Relaxed structures from a DFT study of W on C's site at the 90° Shockley partial in C (Fd-3m)

They can include metastable forms and reference structures, such as a clean host or a free molecule. Learned potentials proposed many of the starting structures, and made any amorphous part.

The defect in the dipole's cell (C575W, charge -1, net moment 1 μB), relaxed in r2SCAN:
576
Lattice="12.3639 -12.4029 0.0097 13.8274 12.4029 -0.0127 0 0 10.0687" pbc="T T T"
C 12.942 -10.566 0.021
C 14.348 -10.036 0.021
C 9.945 -8.505 0.006
C 14.285 -8.492 0.014
C 11.383 -7.978 0.011
C 15.704 -7.962 0.009
C 6.923 -6.474 0.011
C 11.35 -6.431 0.008
C 15.686 -6.439 0.005
C 12.802 -5.92 0.007
C 12.815 -4.378 0.005
C 5.4 -3.854 0.004
C 14.276 -3.875 0.001
C 18.566 -3.944 0.007
C 9.894 -3.842 0.004
C 18.581 -2.44 -0.001
C 22.784 -2.355 0.041
C 9.954 -2.287 0.006
C 19.992 -1.955 0.044
C 2.36 -1.815 0.023
C 11.469 -1.788 0.003
C 20.068 -0.481 0.049
C 24.059 -0.268 0.003
C 2.201 -0.247 0.041
C 11.619 -0.242 0.013
C 0.716 0.266 0.028
C 4.984 0.316 0.05
C 13.101 0.261 -0.002
C 13.241 1.808 0
C 4.839 1.893 0.009
C 8.995 1.933 0.017
C 10.425 2.382 0.005
C 19.26 3.801 0
C 10.481 3.909 0.005
C 14.806 3.859 -0.002
C 20.767 4.334 0.002
C 11.927 4.403 0.003
C 16.293 4.361 -0.004
C 11.948 5.938 0.007
C 16.314 5.919 0
C 7.635 5.955 -0.003
C 13.394 6.448 0.004
C 17.787 6.436 0.001
C 9.073 6.453 0.012
C 9.062 7.969 0.025
C 13.375 7.991 0.007
C 17.766 8.004 0
C 10.482 8.501 0.013
C 14.817 8.509 0.005
C 14.754 10.056 0.008
C 11.83 10.571 0.011
C 8.772 0.45 0.173
C 7.273 0.46 0.843
C 19.299 0.14 1.092
C 6.947 1.947 1.139
C 7.66 -3.818 1.234
C 7.671 -2.235 1.203
C 9.258 -1.74 1.248
C 17.976 -0.403 1.214
C 15.269 0.235 1.234
C 15.426 1.78 1.247
C 16.948 2.267 1.242
C 21.833 2.299 1.237
C 8.326 2.48 1.248
C 5.483 4.461 1.231
C 10.787 -10.579 1.278
C 12.201 -10.047 1.28
C 12.124 -8.498 1.274
C 16.429 -8.469 1.262
C 9.182 -8.004 1.271
C 13.554 -7.979 1.272
C 9.145 -6.442 1.265
C 13.528 -6.438 1.267
C 17.839 -6.437 1.253
C 6.18 -5.951 1.268
C 10.612 -5.917 1.268
C 14.968 -5.927 1.264
C 19.28 -5.949 1.263
C 6.169 -4.355 1.259
C 10.619 -4.361 1.266
C 14.981 -4.398 1.262
C 19.279 -4.45 1.271
C 12.099 -3.857 1.265
C 16.424 -3.907 1.258
C 20.7 -3.934 1.305
C 16.472 -2.381 1.253
C 20.685 -2.41 1.33
C 3.13 -2.323 1.28
C 12.163 -2.312 1.265
C 17.905 -1.922 1.254
C 22.064 -1.865 1.307
C 4.59 -1.764 1.286
C 13.649 -1.809 1.258
C 13.781 -0.264 1.252
C 4.441 -0.2 1.347
C 9.511 -0.188 1.31
C 2.899 0.292 1.311
C 10.965 0.285 1.28
C 24.742 0.257 1.272
C 19.586 1.547 1.251
C 11.094 1.836 1.267
C 2.723 1.856 1.273
C 12.556 2.333 1.262
C 4.107 2.404 1.262
C 17.02 3.826 1.251
C 21.543 3.811 1.258
C 12.629 3.877 1.261
C 8.345 3.966 1.257
C 18.525 4.32 1.26
C 9.781 4.436 1.262
C 14.095 4.382 1.258
C 14.119 5.929 1.26
C 18.532 5.911 1.259
C 9.794 5.95 1.267
C 15.582 6.441 1.259
C 11.229 6.457 1.265
C 11.211 7.989 1.269
C 15.562 7.995 1.261
C 12.639 8.507 1.265
C 17.019 8.524 1.26
C 12.579 10.051 1.267
C 13.998 10.573 1.265
C 13.857 12.143 1.266
W 21.304 0.338 1.4
C 7.369 -0.158 2.316
C 6.208 2.473 2.436
C 12.947 -10.565 2.543
C 14.351 -10.033 2.54
C 9.942 -8.509 2.538
C 14.287 -8.492 2.532
C 11.383 -7.981 2.534
C 15.706 -7.966 2.526
C 6.92 -6.482 2.522
C 11.349 -6.434 2.528
C 15.687 -6.441 2.523
C 8.395 -5.929 2.519
C 12.803 -5.921 2.526
C 17.121 -5.938 2.516
C 12.816 -4.379 2.524
C 17.129 -4.429 2.52
C 8.394 -4.343 2.511
C 18.567 -3.96 2.525
C 14.277 -3.875 2.52
C 5.432 -3.825 2.523
C 9.888 -3.836 2.525
C 18.577 -2.477 2.536
C 22.803 -2.373 2.537
C 9.938 -2.277 2.529
C 14.339 -2.334 2.517
C 5.39 -2.224 2.516
C 2.353 -1.817 2.534
C 11.462 -1.785 2.529
C 15.797 -1.844 2.512
C 7.018 -1.7 2.451
C 15.92 -0.296 2.502
C 2.197 -0.246 2.545
C 11.612 -0.241 2.543
C 17.377 0.16 2.472
C 0.723 0.266 2.536
C 13.104 0.262 2.526
C 17.612 1.717 2.54
C 13.244 1.808 2.519
C 4.814 1.943 2.528
C 8.963 1.883 2.515
C 19.171 2.151 2.55
C 14.731 2.311 2.512
C 10.41 2.359 2.522
C 19.258 3.767 2.522
C 10.473 3.899 2.52
C 14.809 3.859 2.514
C 6.204 3.969 2.472
C 20.766 4.315 2.515
C 11.923 4.397 2.519
C 16.297 4.36 2.512
C 7.632 4.461 2.508
C 11.946 5.934 2.52
C 16.317 5.921 2.514
C 7.636 5.962 2.518
C 13.393 6.445 2.519
C 17.795 6.44 2.515
C 9.076 6.454 2.527
C 9.069 7.966 2.54
C 13.376 7.988 2.521
C 17.777 8.02 2.514
C 10.492 8.491 2.534
C 14.816 8.506 2.52
C 14.752 10.053 2.522
C 11.85 10.558 2.533
C 10.062 -10.056 2.564
C 24.107 -0.282 2.558
C 8.819 0.32 2.552
C 22.487 1.807 2.604
C 19.959 -1.937 2.661
C 22.713 0.242 2.73
C 5.034 0.445 2.701
C 19.671 -0.502 3.075
C 6.522 0.454 3.377
C 18.148 -0.45 3.613
C 6.851 1.935 3.671
C 10.804 -10.581 3.816
C 12.21 -10.046 3.81
C 12.126 -8.499 3.796
C 16.429 -8.462 3.789
C 9.172 -8.004 3.791
C 13.555 -7.978 3.791
C 9.141 -6.443 3.783
C 13.529 -6.438 3.786
C 17.844 -6.436 3.773
C 6.179 -5.952 3.78
C 10.609 -5.919 3.784
C 14.969 -5.926 3.782
C 19.284 -5.944 3.786
C 6.168 -4.358 3.777
C 10.619 -4.364 3.782
C 14.984 -4.396 3.78
C 19.289 -4.442 3.794
C 20.726 -3.951 3.821
C 12.1 -3.859 3.781
C 16.429 -3.904 3.777
C 7.655 -3.819 3.768
C 16.477 -2.38 3.775
C 3.121 -2.332 3.785
C 12.166 -2.314 3.781
C 7.663 -2.232 3.751
C 17.911 -1.933 3.765
C 22.105 -1.889 3.814
C 4.559 -1.765 3.781
C 13.65 -1.809 3.776
C 9.219 -1.74 3.808
C 13.784 -0.262 3.778
C 4.292 -0.193 3.844
C 15.264 0.237 3.762
C 24.802 0.249 3.806
C 2.85 0.286 3.814
C 10.915 0.291 3.815
C 20.137 1.703 3.848
C 11.085 1.836 3.785
C 15.418 1.785 3.775
C 2.72 1.86 3.792
C 12.554 2.331 3.777
C 16.928 2.275 3.772
C 21.612 2.308 3.808
C 4.108 2.42 3.789
C 8.29 2.399 3.757
C 17.015 3.831 3.77
C 21.533 3.848 3.787
C 8.328 3.929 3.765
C 12.628 3.877 3.777
C 18.523 4.325 3.774
C 9.772 4.416 3.776
C 14.095 4.381 3.774
C 5.487 4.458 3.752
C 9.79 5.937 3.782
C 14.12 5.927 3.776
C 18.531 5.912 3.771
C 11.231 6.443 3.78
C 15.582 6.438 3.774
C 11.219 7.969 3.784
C 15.562 7.991 3.776
C 12.646 8.497 3.783
C 17.015 8.519 3.774
C 12.592 10.038 3.786
C 14.011 10.568 3.786
C 13.893 12.14 3.794
C 20.72 -2.45 3.859
C 22.012 -0.314 3.871
C 9.364 -0.192 3.856
C 20.529 0.16 4.055
C 6.43 -0.178 4.831
C 17.522 0.188 4.945
C 15.708 -7.958 5.045
C 6.919 -6.466 5.043
C 11.344 -6.437 5.045
C 15.691 -6.433 5.041
C 8.394 -5.928 5.037
C 12.8 -5.922 5.043
C 17.129 -5.927 5.034
C 8.398 -4.35 5.027
C 12.815 -4.378 5.041
C 17.143 -4.409 5.037
C 5.4 -3.853 5.037
C 14.278 -3.872 5.037
C 18.59 -3.924 5.048
C 9.893 -3.842 5.038
C 5.343 -2.295 5.029
C 9.953 -2.287 5.04
C 14.342 -2.329 5.033
C 11.467 -1.789 5.038
C 15.811 -1.836 5.024
C 6.795 -1.726 4.963
C 15.972 -0.292 4.991
C 11.618 -0.242 5.048
C 13.1 0.261 5.032
C 17.676 1.734 4.997
C 13.24 1.809 5.036
C 4.84 1.893 5.043
C 14.726 2.313 5.03
C 10.425 2.382 5.038
C 6.211 2.452 4.968
C 19.264 3.808 5.036
C 10.481 3.908 5.037
C 14.807 3.86 5.032
C 6.2 3.958 5
C 7.631 4.448 5.022
C 11.927 4.402 5.036
C 16.295 4.361 5.03
C 20.758 4.351 5.036
C 11.95 5.934 5.039
C 16.314 5.919 5.033
C 7.637 5.951 5.03
C 9.078 6.441 5.045
C 13.396 6.445 5.037
C 17.787 6.435 5.032
C 13.38 7.985 5.04
C 17.767 8.004 5.031
C 10.502 8.466 5.045
C 14.821 8.506 5.039
C 14.76 10.051 5.043
C 11.862 10.544 5.048
C 12.952 -10.565 5.066
C 14.355 -10.034 5.061
C 9.923 -8.52 5.053
C 14.289 -8.489 5.051
C 11.374 -7.988 5.051
C 18.626 -2.397 5.056
C 22.828 -2.42 5.059
C 2.365 -1.816 5.058
C 24.113 -0.285 5.059
C 2.212 -0.247 5.081
C 22.66 0.188 5.082
C 0.736 0.265 5.072
C 4.985 0.316 5.083
C 22.386 1.766 5.072
C 8.994 1.933 5.05
C 19.255 2.228 5.05
C 23.833 2.333 5.055
C 9.074 7.948 5.06
C 20.076 -1.935 5.154
C 8.771 0.45 5.207
C 20.416 -0.453 5.477
C 7.273 0.459 5.877
C 7.671 -2.234 6.237
C 21.909 -0.443 6.188
C 18.067 -0.323 6.236
C 6.947 1.946 6.174
C 10.771 -10.583 6.317
C 12.195 -10.048 6.316
C 12.12 -8.501 6.309
C 16.432 -8.468 6.297
C 9.155 -8.023 6.306
C 13.553 -7.978 6.306
C 9.131 -6.449 6.299
C 13.528 -6.437 6.301
C 17.842 -6.438 6.287
C 19.283 -5.955 6.297
C 6.177 -5.94 6.301
C 10.604 -5.924 6.302
C 14.971 -5.923 6.298
C 19.287 -4.457 6.306
C 6.168 -4.351 6.293
C 10.615 -4.364 6.3
C 14.986 -4.391 6.295
C 20.718 -3.97 6.346
C 12.097 -3.859 6.299
C 16.436 -3.894 6.291
C 7.659 -3.815 6.267
C 16.489 -2.358 6.284
C 3.132 -2.324 6.315
C 12.161 -2.312 6.298
C 17.937 -1.884 6.287
C 22.116 -1.944 6.321
C 4.591 -1.764 6.321
C 13.648 -1.808 6.29
C 9.257 -1.739 6.282
C 13.781 -0.262 6.282
C 9.51 -0.188 6.344
C 15.274 0.24 6.262
C 24.765 0.246 6.312
C 2.906 0.291 6.348
C 10.963 0.285 6.314
C 11.093 1.836 6.3
C 15.43 1.784 6.279
C 2.729 1.856 6.309
C 21.549 2.228 6.308
C 12.553 2.334 6.295
C 16.964 2.274 6.277
C 4.111 2.404 6.297
C 8.326 2.478 6.282
C 17.023 3.833 6.285
C 21.496 3.822 6.295
C 12.628 3.877 6.295
C 8.345 3.964 6.291
C 18.524 4.337 6.296
C 9.782 4.431 6.296
C 14.095 4.383 6.292
C 5.485 4.46 6.265
C 9.797 5.941 6.303
C 14.12 5.928 6.295
C 18.53 5.92 6.292
C 11.233 6.447 6.302
C 15.582 6.441 6.293
C 11.221 7.972 6.307
C 15.563 7.994 6.296
C 12.647 8.496 6.303
C 17.02 8.524 6.295
C 12.592 10.036 6.304
C 14.007 10.567 6.304
C 13.872 12.139 6.309
C 20.714 -2.478 6.383
C 4.444 -0.2 6.383
C 19.887 1.698 6.35
C 19.518 0.155 6.463
C 7.369 -0.158 7.351
C 17.121 -5.939 7.548
C 17.129 -4.43 7.55
C 8.393 -4.34 7.545
C 14.338 -2.332 7.546
C 15.797 -1.837 7.538
C 7.018 -1.699 7.486
C 15.918 -0.287 7.521
C 24.049 -0.286 7.539
C 17.375 0.182 7.485
C 22.505 0.203 7.483
C 13.241 1.809 7.55
C 22.352 1.77 7.534
C 14.727 2.313 7.541
C 23.82 2.327 7.548
C 6.209 2.471 7.471
C 14.808 3.861 7.547
C 6.204 3.968 7.506
C 16.296 4.365 7.546
C 7.632 4.457 7.542
C 16.316 5.925 7.549
C 17.776 8.022 7.55
C 12.95 -10.565 7.57
C 14.354 -10.034 7.571
C 9.918 -8.523 7.562
C 14.287 -8.492 7.564
C 11.371 -7.991 7.562
C 15.707 -7.967 7.559
C 6.918 -6.465 7.558
C 11.343 -6.439 7.56
C 15.687 -6.442 7.555
C 8.392 -5.923 7.554
C 12.799 -5.924 7.558
C 12.814 -4.38 7.556
C 18.566 -3.965 7.552
C 14.276 -3.874 7.552
C 5.431 -3.823 7.558
C 9.887 -3.835 7.558
C 18.577 -2.482 7.552
C 22.818 -2.397 7.584
C 9.937 -2.277 7.562
C 5.391 -2.223 7.552
C 19.959 -1.949 7.647
C 2.354 -1.818 7.571
C 11.461 -1.785 7.562
C 2.199 -0.247 7.582
C 11.61 -0.24 7.575
C 0.726 0.265 7.571
C 8.819 0.32 7.586
C 13.101 0.263 7.556
C 17.635 1.735 7.555
C 4.815 1.942 7.563
C 8.963 1.882 7.55
C 19.245 2.242 7.594
C 10.41 2.359 7.557
C 19.257 3.816 7.571
C 10.473 3.898 7.556
C 11.923 4.396 7.556
C 20.757 4.353 7.553
C 11.947 5.932 7.559
C 7.637 5.956 7.553
C 9.079 6.441 7.565
C 13.394 6.444 7.557
C 17.793 6.447 7.55
C 9.073 7.944 7.58
C 13.376 7.986 7.56
C 10.494 8.477 7.572
C 14.816 8.505 7.557
C 14.753 10.051 7.559
C 11.848 10.553 7.561
C 5.035 0.445 7.736
C 19.629 -0.456 7.856
C 6.522 0.454 8.412
C 18.098 -0.459 8.621
C 21.927 -0.288 8.749
C 6.852 1.935 8.706
C 10.792 -10.579 8.811
C 12.204 -10.049 8.817
C 12.123 -8.5 8.82
C 16.427 -8.464 8.823
C 9.171 -8.001 8.818
C 13.553 -7.98 8.821
C 9.141 -6.44 8.814
C 13.527 -6.439 8.817
C 17.841 -6.439 8.806
C 6.178 -5.947 8.819
C 10.609 -5.918 8.817
C 14.967 -5.929 8.814
C 19.281 -5.948 8.817
C 6.168 -4.356 8.814
C 10.619 -4.363 8.815
C 14.98 -4.399 8.811
C 19.28 -4.449 8.823
C 20.715 -3.952 8.843
C 12.099 -3.859 8.814
C 16.422 -3.909 8.806
C 7.656 -3.817 8.804
C 16.466 -2.385 8.797
C 3.12 -2.332 8.821
C 12.165 -2.314 8.814
C 7.663 -2.231 8.786
C 17.896 -1.943 8.779
C 22.07 -1.865 8.83
C 4.559 -1.765 8.817
C 13.649 -1.809 8.807
C 9.219 -1.74 8.842
C 13.779 -0.262 8.805
C 15.252 0.239 8.785
C 2.849 0.286 8.849
C 10.915 0.291 8.849
C 24.746 0.253 8.809
C 20.116 1.73 8.85
C 11.085 1.836 8.82
C 15.412 1.787 8.796
C 2.719 1.859 8.825
C 12.554 2.331 8.812
C 16.92 2.282 8.789
C 21.604 2.317 8.811
C 4.108 2.419 8.823
C 8.29 2.398 8.793
C 17.012 3.839 8.803
C 8.328 3.929 8.801
C 12.628 3.877 8.812
C 21.531 3.856 8.805
C 18.519 4.346 8.815
C 9.772 4.416 8.814
C 14.095 4.382 8.809
C 5.486 4.456 8.785
C 9.789 5.937 8.821
C 14.119 5.928 8.813
C 18.527 5.922 8.811
C 11.228 6.447 8.82
C 15.581 6.439 8.811
C 11.212 7.979 8.826
C 15.561 7.992 8.812
C 12.64 8.503 8.821
C 17.015 8.52 8.81
C 12.58 10.048 8.824
C 14.001 10.572 8.819
C 13.867 12.139 8.811
C 20.691 -2.45 8.863
C 4.292 -0.193 8.88
C 9.364 -0.192 8.891
C 20.457 0.179 8.86
C 6.43 -0.178 9.866
C 22.633 0.288 9.925
C 6.795 -1.726 9.998
C 15.943 -0.297 10.016
C 17.449 0.169 9.968
C 17.632 1.733 10.005
C 22.497 1.821 10.006
C 19.201 2.225 10.049
C 6.21 2.453 10.003
C 6.199 3.959 10.035
C 10.067 -10.046 10.052
C 8.399 -5.929 10.072
C 17.121 -5.935 10.066
C 8.399 -4.351 10.061
C 17.129 -4.424 10.068
C 5.343 -2.295 10.065
C 14.338 -2.333 10.065
C 15.8 -1.843 10.054
C 14.726 2.312 10.062
C 7.63 4.451 10.057
